Computed values

- V2MoO8 (space group Cmm2), [100] axis strained uniaxially by -0.75%: PET-MAD-S 1.6 (machine-learned potential) energy relative to the unstrained structure 0.409 meV per atom, uniaxial normal stress (compression negative) -1.290 GPa
- HgPb3S2SeTe (space group I4mm): r2SCAN cell volume per atom 29 Å^3/atom
- V3InN (space group Cmcm): MACE-MPA-0 (machine-learned potential) (remark: without LO-TO splitting) highest phonon wavenumber at q = 0 (without LO–TO splitting) 600 cm-1
- ZrFe2Sb (space group P63/mmc): HSE12 (remark: not the ground state) density of states within about 0.2 eV of the Fermi energy 0.303 states/eV per atom, spin polarisation in the vicinity of the Fermi level -61.02 %, maximum site-projected spin moment 3.096 μB
- SiC2N4 (space group Pn-3m): HSE06 calculated min. direct gap 5.586 eV, optical transition energy (median) 7.950 eV
- Ti3Cr2C2N3 (space group R3m): r2SCAN-L magnetization M 0.5 μB/atom
- Cd2Hg2S3Se (space group Pm): Stillinger-Weber (force field) B_0 61 GPa
- Ba4Al2Ge2AsP (space group Pm): r2SCANh calculated energy gap 0.7 eV
- silane (SiH4) (space group C2/c): GW (G₀W₀@r2SCAN) calculated min. direct gap 9.887 eV
- HgZn3S3Te (space group R3m), +0.8% biaxial strain in the (0001) plane: HSE06 calculated energy gap 0.0 eV
- zinc-blende SiGe, [001] axis strained uniaxially by -1.2%: MACE-MPA-0 (machine-learned potential) cell volume per atom 22 Å^3/atom
- Ag2GeSTe2 (space group Cmc21), [100] axis strained uniaxially by -0.8%: PET-OMAD-S+D3(BJ) (machine-learned potential) cell volume per atom 26 Å^3/atom
- Bi2S2Se (space group R3m): v2-sregTM hole eff. mass (directional harmonic avg.) 0.329 mₑ
- SrZrTeO6 (space group P312), at 6 GPa: HSE06 lattice constant a 5.354 Å, lattice constant c 5.067 Å, mass per unit volume 5.314 g/cm3, average nearest-neighbour interatomic distance 1.992 Å, smallest first-neighbour distance of oxygen 1.908 Å, maximum first-shell O–neighbour separation r_max 2.082 Å
- BaCu2O2 (space group I41/amd), [001] axis strained uniaxially by +2%: HSE06 mean lateral strain ε_lat -0.952 %
- B2SbAs (space group Cm), [100] axis strained uniaxially by +2%: GLLB-SC electron band mass 0.28 mₑ
- C12H6N2O2S2 (space group P21/c), at 4 GPa: GW (G₀W₀@r2SCAN) calculated min. direct gap 2.117 eV
- Pt5PbP (space group P4/mmm), under biaxial strain of +1.2% in the (110) plane: SG4 cell volume per atom 16 Å^3/atom
- Fe3Ni (space group R-3m): PBEsol+SOC density of states within about 0.2 eV of the Fermi energy 0.901 states/eV per atom, maximum site-projected spin moment 2.555 μB, maximum absolute local orbital moment 0.056 μB
- TiPtS3Te (space group P3m1): LDA density of states within about 0.2 eV of the Fermi energy 0.414 states/eV per atom
- Cd4MgSe5 (space group I-4): mBJ calculated energy gap 2.3 eV
- NbV5C4 (space group P4/m): HSE06 heat of formation -0.4 eV/atom
- Ca2Hf2ZrO8 (space group C2/m): TASK electron band mass 1.10 mₑ
- indium antimonate (InSbO4) (space group Cmmm), in the BiSbO4 lattice: WC calculated energy gap 0.0 eV